Computed values

At the GGA-PBE level, V₂ScK₂CsO₈ (space group #164) shows a cell volume per atom of 16.7 Å³/atom. According to GGA-PBE, AuCu2Sn (space group P-6m2) (remark: doubtful: it includes the strain energy of another functional's geometry) has an E_form of 0.08 eV per atom. According to GGA-PBE, GeHfO₃ (space group #221) has a lowest ω_opt(Γ) (< 0 if imaginary) of -219.0 1/cm. According to PBE+D4, Ga4Al4As7Sb (space group Pm) (-3% uniaxial strain along [001], other dimensions held) has a calculated min. direct gap of 0.576 eV. At the LAK level, CsInCl₄ (cesium indium chloride) (space group #137) (under 4 GPa) shows a calculated min. direct gap of 4.431 eV. According to MACE-MPA-0 (machine-learned potential), ordered LiTa₀.₅Nb₀.₅O₃ (space group #148) (+3% (0001) biaxial strain) has an E_strained − E_unstrained of 14.43 meV/atom and a direction-averaged in-plane stress σ_ip (positive for tension) of 6.641 GPa. According to GGA-PBE, a 2D sheet of PbFI (biaxial in-plane strain ε = -0.75%) (remark: without LO-TO splitting) has a highest phonon wavenumber at q = 0 (without LO–TO splitting) of 320 1/cm. According to HSE06+D3(BJ), ordered WSe₁.₂₅S₀.₇₅ (space group #8) has a calculated min. direct gap of 1.841 eV.